Computed values

At the r2SCAN meta-GGA level, Al1 B1 Ca2 Pt6 in R3̄m shows a colour parameter L* of 78, an a* of -1, a CIELAB b* of 0.00 and a metric chroma C*_ab of 1. According to r2SCAN meta-GGA, Ni2 Pd1 Sn4 in R3̄m has a colour parameter L* of 81, an a* of -1, a CIELAB b* of -3 and a metric chroma C*_ab of 3. According to r2SCAN meta-GGA, As2 Ni1 Tm2 in P6₃/mmc has a colour parameter L* of 70, an a* of -2, a CIELAB b* of 1 and a metric chroma C*_ab of 2. At the r2SCAN meta-GGA level, LaGeSi in Immm shows a colour parameter L* of 77, an a* of 2, a CIELAB b* of 0.00 and a metric chroma C*_ab of 2.